Calculated properties

With r2SCAN+rVV10, we obtain for the band of the Si-O stretch of O bonded to Hf and Si (mixed with the Hf-O stretch of O bonded to Hf and Si; one mode per cell) at the reacting site before the step O-HfCl3* + Me2NNH2 → O-HfCl2(NHNMe2)* + HCl (earlier: HfCl4 binds at O-H and loses Cl as HCl) on α-cristobalite SiO2(101) with a single-silanol density of 4.9 nm⁻² (1.6 nm² cell) (remark: not checked against measurements) an absolute IR intensity A per cell (E-field perpendicular to the surface) of 410 km/mol.
Calculations on a Zn atom (bonded to 5 O; 3.86 Å from the defect) at an O vacancy with one H 2.2 Å away (charge -1; as H on metal; the missing O was bonded to 2 Ga and 1 Zn; the metals nearest to the vacant site are Ga at 1.6 Å, Zn at 1.7 Å, Ga at 2.7 Å, Zn at 3.1 Å and Zn at 3.2 Å) in amorphous In-Ga-Zn oxide (In:Ga:Zn = 1:1:2) with DFT (r2SCAN) (remark: not checked against measurements; a learned potential made the glass; metals trap two of the electrons, and in HSE06 such forms are almost never as stable as charge +1; includes a lasting rearrangement of the glass; without the cell's charged background, about 0.2 eV higher per unit of positive charge; with the core hole its sign may differ) yield an initial-state Zn 1s core-level binding energy shift relative to the Zn average in the defect-free film of -0.49 eV and an initial-state Zn 1s core-level binding energy shift relative to the same atom in the defect-free structure of -0.25 eV.
Calculations on an ordered monolayer of the carboxylic acid C9H18O2 (R-COOH → RCOO* + ½ H2, R = octyl) on clean copper (110) surface (4.46 molecules per nm², 2 per cell) with rev-vdW-DF2 (remark: this kind of calculation missed its lab check; such tilts were far too large) yield a mean tilt angle θ of the tails relative to the surface normal of 34.5 deg.
Calculations on the Si-Ge pair (Si_{La}–Ge_{La}) in hexagonal La2O3 (space group P-3m1, No. 164) (charge +1, spin 1/2, about C1 symmetry, nucleus: La with 7 O at 2.33 to 2.76 Å, 3.44 Å from the atom with the most spin, mean of 2 alike) with DD-PBE0 on HSE06 geometries (remark: this charge is never the stable one) yield a Voronoi spin population of the atom of 0.003 electrons.
Calculations on Os_1 on Ru(0001) with RPBE (remark: the same calculation in r2SCAN+rVV10 missed its lab check on barriers) yield a hopping diffusion barrier E_hop along the lowest-barrier direction of 0.650 eV.
With CCSD(T)//ωB97X-D3(BJ), we obtain for the gas-phase ion-pair formation e⁻ + SiMe3(tBu) → SiMe2(tBu)⁺ + CH3⁻ + e⁻ (remark: not checked against measurements) an Eth (thermochemical, 0 K) of 9.99 eV.
With DFT (r2SCAN), we obtain for AlN (space group F-43m, No. 216) (in shear on (111) along [1-10], other stresses relaxed) an Al-N bond length (most elongated bond of this type) under a shear strain of 0% of 1.891 Å, an Al-N bond length (most elongated bond of this type) under a shear strain of 1.4% of 1.891 Å, an Al-N bond length (most elongated bond of this type) under a shear strain of 3.5% of 1.892 Å, an Al-N bond length (most elongated bond of this type) under a shear strain of 7% of 1.894 Å, an Al-N bond length (most elongated bond of this type) under a shear strain of 10.5% of 1.896 Å and an Al-N bond length (most elongated bond of this type) under a shear strain of 14% of 1.900 Å.
With rev-vdW-DF2//r2SCAN+rVV10, we obtain for the etch step (*N)2(*NH)SiF + H2O(g) → (*N)2SiF(OH)···*NH2 (H2O adding across the Si-N back bond (to *NH)) on amorphous Si3N4 with surface concentrations [F] = 4.3 nm⁻² and [NH] = 4.3 nm⁻² (at the Si that starts bonded to F at 1.59, N at 1.69, N at 1.80 and N at 1.84 Å, 1.16 nm² cell) (remark: r2SCAN+rVV10 missed its lab check on barriers; its edge-sharing tetrahedra may be unusually reactive; one patch of a glass that a learned potential made; one site of one small amorphous model; other bonds change too; the surface is metastable, as it has a lower form) an activation energy of the reverse reaction of 3.66 eV.
With RPBE//r2SCAN+rVV10, we obtain for the etch reaction BaF2(s) + 2 C2H6(g) → Ba(C2H5)2(g) + 2 HF(g) of bulk crystalline BaF2 (space group Fm-3m) (remark: only r2SCAN+rVV10 has a lab check's verdict) an overall reaction energy per removed atom of 8.62 eV.
With DFT (r2SCAN), we obtain for an O atom (bonded to 1 In, 1 Ga and 2 Zn; 2.78 Å from the defect) at an O vacancy with one H 2.7 Å away (charge -1; as H on metal; the missing O was bonded to 1 In and 3 Zn; the metals nearest to the vacant site are In at 1.4 Å, Zn at 2.2 Å, Zn at 2.4 Å, Zn at 3.0 Å and In at 3.2 Å) in am-InGaZnO4 (remark: not checked against measurements; a learned potential made the glass; metals trap two of the electrons, and in HSE06 such forms are almost never as stable as charge +1; includes a lasting rearrangement of the glass; without the cell's charged background, about 0.2 eV higher per unit of positive charge; with the core hole its sign may differ) an initial-state O 1s core-level binding energy shift relative to the O average in the defect-free film of 0.04 eV and an initial-state O 1s core-level binding energy shift relative to the same atom in the defect-free structure of -0.13 eV.
Calculations on the reaction Rh(acac)(cod)* → Rh(CH3C(O)CHC(CH2)O)(cod)* + H* on Rh(211) precovered with 11.2 H per nm² (1.78 nm² cell, acac: acetylacetonate, cod: 1,5-cyclooctadiene) with rev-vdW-DF2 (remark: this method missed its lab check on clean surfaces' barriers) yield an energy barrier for the surface reaction from the adsorbed initial state of 0.56 eV.
Calculations on Tc on Ti's site in tetragonal SrTiO3 (space group I4/mcm) (charge 0, spin 3/2, about C1 symmetry, nucleus: Tc with 6 O at 1.97 to 2.00 Å, part of the defect and with the most spin) with r2SCAN on HSE06 geometries (remark: some of the distortion may be the host's own) yield a Voronoi spin population of the atom of 2.081 electrons.